DFT results

We ran r²SCAN on the (010) surface of orthorhombic cobalt sulfarsenide in Pmn2₁, No. 31 (thickness t = 9.1 Å) and found that its average distance from each atom to its closest neighbor is 2.218 Å, its slab thickness between the outermost nuclei is 8.681 Å and its minimum interatomic distance is 2.110 Å. We ran r²SCAN on the (100) surface of tetragonal YSc₂N₃ in P4/nmm, No. 129 (thickness t = 6.5 Å) and found that its average distance from each atom to its closest neighbor is 2.136 Å, its slab thickness between the outermost nuclei is 5.019 Å and its minimum interatomic distance is 2.097 Å. When the (11-20) surface of trigonal MgCd₃S₃Se in P3m1, No. 156 (thickness t = 10.4 Å) is calculated with HSE06, the average distance from each atom to its closest neighbor is 2.489 Å, the slab thickness between the outermost nuclei is 9.047 Å and the minimum interatomic distance is 2.372 Å. When the (10-10) surface of rhombohedral W₃Mo₃Al₂ in R32, No. 155 (thickness t = 8.1 Å) is calculated with r²SCAN, the average distance from each atom to its closest neighbor is 2.528 Å, the slab thickness between the outermost nuclei is 6.584 Å and the minimum interatomic distance is 2.436 Å. We ran PBEsol on a (001) surface slab of Mg₂ZnO₃ (approx. thickness: 13 Å, orientation: {100} (parent cubic basis), substitution: Hg for outermost Zn) and found that its average distance from each atom to its closest neighbor is 2.125 Å, its thickness t measured between outermost atomic centres is 11.68 Å and its nearest-neighbor distance between a substituted site and the rest of the film is 2.170 Å. We ran r²SCAN on the (11-20) surface of trigonal FeCoNi₂ in P-3m1, No. 164 (thickness t = 7.4 Å) and found that its average distance from each atom to its closest neighbor is 2.393 Å, its slab thickness between the outermost nuclei is 6.275 Å and its minimum interatomic distance is 2.318 Å. We ran HSE06 on the (010) surface of orthorhombic In₃Al₂As₄Sb in Imm2, No. 44 (thickness t = 4.3 Å) and found that its average distance from each atom to its closest neighbor is 2.520 Å, its slab thickness between the outermost nuclei is 4.026 Å and its minimum interatomic distance is 2.392 Å. When the (110) surface of PtAg in P4/nmm (5.9 Å film) is calculated with r²SCAN, the average distance from each atom to its closest neighbor is 2.746 Å, the slab thickness between the outermost nuclei is 4.188 Å and the minimum interatomic distance is 2.672 Å. When the (100) surface of tetragonal TaMo in P4/nmm, No. 129 (thickness t = 9.6 Å) is calculated with r²SCAN, the average distance from each atom to its closest neighbor is 2.652 Å, the slab thickness between the outermost nuclei is 7.905 Å and the minimum interatomic distance is 2.537 Å. We ran r²SCAN on the (001) surface of monoclinic ScNi₈P₂ in C2/m, No. 12 (thickness t = 20.2 Å) and found that its average distance from each atom to its closest neighbor is 2.207 Å, its slab thickness between the outermost nuclei is 18.42 Å and its minimum interatomic distance is 2.118 Å. When the (001) surface of orthorhombic NbVSi in Pnma, No. 62 (thickness t = 11.8 Å) is calculated with r²SCAN, the average distance from each atom to its closest neighbor is 2.493 Å, the slab thickness between the outermost nuclei is 10.22 Å and the minimum interatomic distance is 2.431 Å. When a (010) surface slab of Y₃FeAg (~8 Å thick, indexed on the ordered crystal's axes, outermost Ag replaced by Zn) is calculated with PBEsol, the average distance from each atom to its closest neighbor is 2.592 Å, the thickness t measured between outermost atomic centres is 5.821 Å and the nearest-neighbor distance between a substituted site and the rest of the film is 2.903 Å. When a (10-10) film of Mg5Bi (about 8 Å thick ({11-20} on the underlying hexagonal axes), with In for the outermost Mg) is calculated with PBEsol, the average distance from each atom to its closest neighbor is 3.036 Å, the thickness t measured between outermost atomic centres is 7.150 Å and the nearest-neighbor distance between a substituted site and the rest of the film is 2.985 Å. When the (101) surface of tetragonal TaPd₅Al₄ in P4/mmm, No. 123 (thickness t = 5.8 Å) is calculated with r²SCAN, the average distance from each atom to its closest neighbor is 2.526 Å, the slab thickness between the outermost nuclei is 5.568 Å and the minimum interatomic distance is 2.503 Å. We ran r²SCAN on the (101) surface of tetragonal Mg₂Y₃Sc in P4/mmm, No. 123 (thickness t = 10.4 Å) and found that its average distance from each atom to its closest neighbor is 3.273 Å, its slab thickness between the outermost nuclei is 9.339 Å and its minimum interatomic distance is 3.200 Å. When a (100) film of YPdBC (about 9 Å thick (on the ordered crystal's own axes), with Rh for the outermost Pd) is calculated with PBEsol, the average distance from each atom to its closest neighbor is 1.883 Å, the thickness t measured between outermost atomic centres is 7.487 Å and the nearest-neighbor distance between a substituted site and the rest of the film is 2.126 Å. We ran r2SCAN+D3(BJ) on a sheet of Bi2Sb4Se3Te6 in Cm (2 layers) and found that its average distance from each atom to its closest neighbor is 2.990 Å, its thickness t measured between outermost atomic centres is 17.36 Å and its average interlayer spacing is 10.21 Å. We ran r²SCAN on the (11-20) surface of rhombohedral Ga₂Al₂N₃P in R3m, No. 160 (thickness t = 8.2 Å) and found that its average distance from each atom to its closest neighbor is 1.929 Å, its slab thickness between the outermost nuclei is 8.129 Å and its minimum interatomic distance is 1.801 Å. When the (100) surface of Ba2SrAg in Pnma (4.2 Å film) is calculated with r²SCAN, the average distance from each atom to its closest neighbor is 3.419 Å, the slab thickness between the outermost nuclei is 3.936 Å and the minimum interatomic distance is 3.365 Å. When the (001) surface of cubic RhSbS in P2₁3, No. 198 (thickness t = 12.0 Å) is calculated with HSE06, the average distance from each atom to its closest neighbor is 2.403 Å, the slab thickness between the outermost nuclei is 10.51 Å and the minimum interatomic distance is 2.252 Å. We ran r²SCAN on the (100) surface of orthorhombic Ba₂GaAsP in Pmmn, No. 59 (thickness t = 8.6 Å) and found that its average distance from each atom to its closest neighbor is 2.674 Å, its slab thickness between the outermost nuclei is 8.531 Å and its minimum interatomic distance is 2.272 Å. When the (110) surface of tetragonal La₃AuZn₂ in P4/mmm, No. 123 (thickness t = 10.5 Å) is calculated with r²SCAN, the average distance from each atom to its closest neighbor is 3.108 Å, the slab thickness between the outermost nuclei is 8.077 Å and the minimum interatomic distance is 3.056 Å. When the (100) surface of tetragonal Pt₈Sb in I4/mmm, No. 139 (thickness t = 8.4 Å) is calculated with r²SCAN, the average distance from each atom to its closest neighbor is 2.665 Å, the slab thickness between the outermost nuclei is 6.821 Å and the minimum interatomic distance is 2.634 Å. When the (11-20) surface of rhombohedral WTi₂VC₄ in R3m, No. 160 (thickness t = 4.5 Å) is calculated with r²SCAN, the average distance from each atom to its closest neighbor is 2.051 Å, the slab thickness between the outermost nuclei is 3.171 Å and the minimum interatomic distance is 1.983 Å. We ran r²SCAN on the (100) surface of tetragonal YAg₂GaAl in P4/nmm, No. 129 (thickness t = 6.2 Å) and found that its average distance from each atom to its closest neighbor is 2.666 Å, its slab thickness between the outermost nuclei is 4.258 Å and its minimum interatomic distance is 2.522 Å. When a 2D form of monoclinic MgSn₄ZnO₆ in Cm, No. 8 (2-layer) is calculated with HSE06+D3, the average distance from each atom to its closest neighbor is 2.050 Å, the thickness t measured between outermost atomic centres is 7.219 Å and the average interlayer spacing is 4.840 Å. We ran r²SCAN on the (001) surface of orthorhombic Mn₆Co₅Ni in Immm, No. 71 (thickness t = 18.0 Å) and found that its average distance from each atom to its closest neighbor is 2.460 Å, its slab thickness between the outermost nuclei is 16.30 Å and its minimum interatomic distance is 2.448 Å. When the (001) surface of alpha-cristobalite silica (thickness t = 7.0 Å) is calculated with HSE06, the average distance from each atom to its closest neighbor is 1.570 Å, the slab thickness between the outermost nuclei is 6.223 Å and the minimum interatomic distance is 1.508 Å. We ran r²SCAN on the (101) surface of tetragonal Mg₄AgGa₅ in P4/mmm, No. 123 (thickness t = 8.9 Å) and found that its average distance from each atom to its closest neighbor is 2.751 Å, its slab thickness between the outermost nuclei is 8.235 Å and its minimum interatomic distance is 2.551 Å. We ran rev-vdW-DF2 on a 2D form of orthorhombic vanadium disulfide in Cmce, No. 64 (1-layer) and found that its average distance from each atom to its closest neighbor is 2.353 Å, its thickness t measured between outermost atomic centres is 2.977 Å and its lattice parameter a is 3.156 Å. When the (10-10) surface of hexagonal beryllium nitride (thickness t = 4.9 Å) is calculated with HSE06, the average distance from each atom to its closest neighbor is 1.626 Å, the slab thickness between the outermost nuclei is 3.847 Å and the minimum interatomic distance is 1.517 Å. When the (11-20) surface of rhombohedral Ag₃Cu₂Al₃ in R3m, No. 160 (thickness t = 4.2 Å) is calculated with r²SCAN, the average distance from each atom to its closest neighbor is 2.572 Å, the slab thickness between the outermost nuclei is 2.905 Å and the minimum interatomic distance is 2.315 Å.